Simulation summary

| formula | symmetry | case | functional | near-Fermi-level density of states (DOS, window half-width ≈ 0.4 eV) [states/eV per atom] |
|---|---|---|---|---|
| Ti₂TaNi₂Al₅ | #127 | neutral Al vacancy (next to 4 Al, 4 Ni and 4 Ti), 40-atom simulation cell | r²SCAN+rVV10 | 0.570 |